compound & space group & method & result \\
\hline
ordered Ca3Sn0.25Si0.75O & Pm & r2SCAN & mean bond length at the Si site for 12-fold coordination 3.346 Å; mean bond length at the Sn site for 12-fold coordination 3.376 Å \\
Ni2VTiSi3Ge & C2/m & r2SCAN & mean bond length at the Si site for 12-fold coordination 2.614 Å; mean bond length at the Ge site for 12-fold coordination 2.614 Å \\